Simulation summary

| formula | system | theory | remark | result |
|---|---|---|---|---|
| hydrogenated amorphous silicon carbide (a-SiC:H, 42 at.% H, Si₄₀C₄₄H₆₀ cell) | reaction Si-H + H2S → Si-SH + H2 of one molecule with one Si-H bond, scissile bond 1.49 Å, one site picked for low product energy, Si reaction center bound to 1 H and 3 C, departing H bound to 1 Si | PBE0-D3(BJ) on r2SCAN+rVV10 geometries | barely checked against measurements; the glass is a bond-switching model; probably about 0.2 eV too low, to judge by coupled cluster on molecules | transition-state energy (relative to the free gas and the empty glass) 1.88 eV; activation barrier (from the molecule's lowest state beside the bond) 1.46 eV |
| InGaZnO₄ with an amorphous structure | reaction Zn-O + CH3OH → Zn-OCH3 + H-O of one molecule with one Zn-O bond, min. found across such bonds | PBE0-D3(BJ) on r2SCAN+rVV10 geometries | barely checked against measurements; a learned potential made the glass; probably about 0.2 eV too low, to judge by coupled cluster on molecules; the search is unsure in glasses with a metal; the molecule may have easier ways to react; a higher saddle may lie on the way | transition-state energy (relative to the free gas and the empty glass) 0.95 eV |
| α-cristobalite SiO2(101) with 4.9 single silanols per nm² | etch step (*O)3Si(CH3) + Cl(g) → (*O)3Si(CH2•) + HCl(g) (Cl• taking H), 1.63 nm² cell | HSE06-D3(BJ)//r2SCAN+rVV10 with a CCSD(T) cluster correction | this method missed its lab check on barriers; semilocal DFT tends to lower or remove radicals' barriers; without the halogen atom's spin-orbit coupling | transition-state energy (relative to the separated reactants) 0.05 eV |
| Si(100)(2×1) with two H atoms per dimer (one on each Si) | etch step (*Si)2(*SiH)SiH + Br(g) → (*Si)2(*SiH)Si• + HBr(g) (Br• taking H), 1.18 nm² supercell | HSE06-D3(BJ)//r2SCAN+rVV10 with a ωB97M-V cluster correction | r2SCAN+rVV10 missed its lab check on barriers; a barrierless path may exist; a lower path may exist; semilocal DFT tends to lower or remove radicals' barriers; the saddle may be that of another motion; without the halogen atom's spin-orbit coupling | transition-state energy (relative to the separated reactants) -0.43 eV |